DFT results

r2SCAN meta-GGA run on Ga3AlN4 in Pm, (001) surface finished: surface energy γ = 1.9 J/m²
r2SCAN meta-GGA run on FeTi6SbO16 in C2/m finished: calculated density = 4.72 g/cc, energy above the convex hull of competing phases = 12 meV atom⁻¹, cohesive energy (E_coh) = 6.25 eV atom⁻¹
r²SCAN+U run on V2AgKTe2O12 in P-3, No. 147 finished: calculated direct gap E_g^dir = 0.61 eV
r2SCAN meta-GGA run on Cd6MgCaBaP6 in P312, No. 149 finished: r2SCAN gap to mean electron mass ratio E_g/m_e* = 3.5 eV/mₑ
r2SCAN meta-GGA run on Sc5Ge3 in P63/mcm, No. 193, (0001) surface plane finished: workfunction = 2.6 eV
G₀W₀@r²SCAN (with r²SCAN's spin-orbit coupling added) run on Zn4SeS3 in I-42m finished: calculated minimum direct band gap (G0W0+SOC) = 3.38 eV, lowest direct bandgap relative to the fundamental bandgap (one-shot GW with spin-orbit interaction) = 0.00 eV
r2SCAN meta-GGA run on Ti2Mg3LiB12 in P6mm, No. 183, (0001) surface plane finished: surface energy γ = 1.0 J/m²
a fit to the RPA's screening (on r²SCAN's bands) run on Zn4TeSe3 in P-43m, No. 215 finished: inverse screening length μ = 1.21 Å⁻¹
HSE06 hybrid DFT run on Li5BaYCdBiSb3 in P3m1 finished: calculated direct gap E_g^dir = 0.71 eV
rev-vdW-DF2 run on InCs2SbCl6 in Fm-3m, No. 225 finished: net magnetic moment μ = 0.0 μ_B/atom
HSE06 with spin-orbit coupling where it matters, averaged at 300 K, over all directions run on Mo2WO6 in P-31m, No. 162, carriers: both (remark: without spin-orbit coupling) finished: HSE06 mean hole effective mass m_h* = 2.06 m_0
r2SCAN meta-GGA run on PbMg2N in R-3m, No. 166 finished: rigidity modulus = 28 GPa, elastic modulus (E) = 73 GPa
r2SCAN meta-GGA run on zirconium(IV) nitride in Cmcm, No. 63 finished: calculated density = 6.38 g/cc, energy above the convex hull of competing phases = 31 meV atom⁻¹, cohesive energy (E_coh) = 6.94 eV atom⁻¹ [experimental value: Zr3N4 (cubic (c-Zr3N4), I-43d): density = 7.15 g/cm³]
r²SCAN+U run on PdNiZnO4 in P4122, No. 91 finished: cell volume per atom = 11 Å³/atom
r²SCAN+D4 run on 2H-tungsten telluride in P63/mmc, No. 194 finished: calculated density = 9.38 g/cc [experimental value: WTe2 (Pmn21): density = 9.43 g/cm³]
Boltzmann equation in r²SCAN+U run on BaCu2O4 in Fmmm, temperature: 300 finished: directionally averaged κ_L at 300 K (BTE, r2SCAN+U) = 13.73 W/m·K, lattice thermal conductivity along the least conductive direction at 300 K (r2SCAN+U) = 4.08 W/m·K, κ_lat anisotropy (most conductive over least conductive direction) at T = 300 K calculated with r2SCAN+U = 7.6, mean relative phonon linewidth at 300 K (r2SCAN+U) = 1.4 %, relative contribution of phonon coherences to the lattice thermal conductivity at 300 K (BTE, r2SCAN+U) = 2.47 %
AMSET without the carriers' screening of phonons (r²SCAN's bands fitted to HSE06's, with spin-orbit coupling) run on Y3Au3BiSb3 in R3c, temperature: 300, bands: hse06, carriers: holes, doping: 19 finished: AMSET-calculated hole mobility μ_h at 300 K = 47 cm2/V·s, hole drift mobility along the second-best axis at T = 300 K from AMSET = 41 cm2/V·s, relative contribution of polar optical phonons to hole scattering in the pure crystal at 300 K = 90 %, intrinsic hole–polar-phonon scattering rate at 300 K = 27.2 per ps, AMSET-calculated mobility at 300 K for a hole concentration of 10¹⁹ cm⁻³ = 38 cm2/V·s, AMSET-predicted p-type electrical conductivity at a carrier density of 10¹⁹ cm⁻³ and T = 300 K = 61 S/cm
r2SCAN meta-GGA run on VHgAg3O4 in R3m, No. 160 finished: E_form = -1.1 eV atom⁻¹
r2SCAN meta-GGA run on Rh3GaBi2 in P-62m finished: E_form = -0.1 eV atom⁻¹
HSE06 hybrid DFT run on SrMgZnN2 in P3m1 finished: calculated direct gap E_g^dir = 2.10 eV
r²SCAN+rVV10 run on Cd2Hg2GeS6 in Cc, No. 9 finished: cell volume per atom = 23 Å³/atom
r²SCAN, from the optical spectrum run on Zr4Hf8CaLi3N16 in I4/mmm, No. 139 finished: Drude plasma frequency = 5.40 eV
DD-RSH-CAM run on AlBO3 in C2/c finished: calculated DD-RSH-CAM minimum direct gap minus fundamental gap = 0.23 eV
Meep, on r²SCAN run on Zr3S4 in Cmmm, No. 65 finished: WGP ER (λ = 365 nm) = 9.3 dB, TM transmittance of the wire-grid polarizer at 365 nm = 67 %
r2SCAN meta-GGA run on MoTa in P4/nmm, No. 129, (102) surface plane finished: surface energy γ = 2.9 J/m²
r2SCAN meta-GGA run on Mo3AlO8 in P-1, No. 2, wavelength: 555, thickness: 200 (remark: only rough, in a semimetal) finished: second-largest principal plasma energy ħω_p as a fraction of the largest = 0.91
HSE06 hybrid DFT run on layered perovskite lanthanum dititanate in P21, No. 4, temperature: 300 finished: c-axis κ_l at T = 300 K obtained by solving the BTE at the HSE06 level = 1.07 W/m·K
DFT (PBEsol) run on Tm4S3 in R-3m, No. 166 finished: E_form = -1.8 eV atom⁻¹
TASK run on Al3Sc3C2O5 in P63/mmc, No. 194 finished: calculated difference between the minimum direct gap and the fundamental gap with the TASK functional = 0.69 eV
r²SCAN, from the optical spectrum run on Bi2GaO5 in C2/c finished: Drude plasma frequency = 0.88 eV
HSE06 hybrid DFT run on IrScAg2O4 in P-31m, No. 162 finished: E_form = -1.4 eV atom⁻¹
r2SCAN meta-GGA run on NiSc4N4H in I4/mmm finished: cell volume per atom = 11 Å³/atom